DFT results

r2SCAN meta-GGA gives an O vacancy near the interface of monoclinic HfO2(001) on amorphous SiO2 (0.6 Å into the amorphous SiO2 from interface 1, at a site bonded to 1 Hf + 1 Si) (remark: one site in one model; a metastable level in HSE06; the same calculation in HSE06 missed its lab check) a trap level Et(+2/+1) above EV of monoclinic HfO2 of 4.06 eV and a trap level Et(+1/0) above EV of monoclinic HfO2 of 2.63 eV.